Computed values

crystal  symmetry  case  experiment  theory  remark  result
cubic ordered Si0.5Sn0.375Ge0.125  P-43m, No. 215  -  -  LAK  -  formation energy from the elements 0.2 eV/atom
Pd7Cu5  -  film with its surfaces parallel to the (100) planes, ~7 Å thick ({10-10} of the parent hexagonal lattice), outermost Cu replaced by Zn  -  r²SCAN  -  calculated band-gap energy 0.0 eV
Sc8CAs3S3  R-3m  Ge substituting for As, 1 in 6  -  r²SCAN  -  density of states within about 0.4 eV of the Fermi energy 0.499 states/eV per atom
La2WN4  Fddd  -  -  GGA-PBEsol  -  average volume per atom 17 Å3/atom
tetragonal Zn3Se2Te  I-4m2, No. 119  (100) surface, film thickness 6.1 Å  -  LDA  -  IP 5.5 eV
rhombohedral Y4CuZn2Ga  R-3m, No. 166  (11-20) surface, film thickness 12.4 Å  -  HSE  -  density of states within about 0.2 eV of the Fermi energy 0.614 states/eV per atom
Cd3STe2  Imm2  (100) surface, 11.1 Å film  -  HSE  -  calculated band-gap energy 2.2 eV
La2PdSi3  Fmmm  -  -  r²SCAN  -  density of states within about 0.4 eV of the Fermi energy 0.435 states/eV per atom
CaAuBiSe3  P21/m  (010) surface, 8.1 Å film  -  GW (G0W0 from PBEsol)  -  calculated band-gap energy 2.1 eV
BaCaAu2  P4/mmm  -  -  r2SCAN+SOC  -  density of states within about 0.4 eV of the Fermi energy 0.641 states/eV per atom
Ti5In11  P4mm  Ge substituting for In (site 6 of 7), 1 in 22  -  r²SCAN  -  ΔE_sub 0.1 eV
Rh2Pt3  I4/mmm  neutral Pt-on-Rh antisite, 45-atom cell  -  HSE  -  density of states within about 0.4 eV of the Fermi energy 1.159 states/eV per atom
tetragonal YB4  P4/mbm, No. 127  Cd on the Y site, sublattice concentration 1/8  -  HSE  -  density of states within about 0.4 eV of the Fermi energy 0.104 states/eV per atom
tetragonal Ir3Ni  I4/mmm, No. 139  -  -  LDA  -  calculated band-gap energy 0.0 eV
hexagonal V4AlC2P  P-6m2, No. 187  -  -  LDA  doubtful: it includes the strain energy of another functional's geometry  formation energy from the elements -0.7 eV/atom
tetragonal CdAs2  I4122, No. 98  -  band gap 1.0 eV (tetragonal)  SOGGA  -  calculated largest energy gap near the Fermi level 0.287 eV; calculated energy gap between occupied and unoccupied states 0.287 eV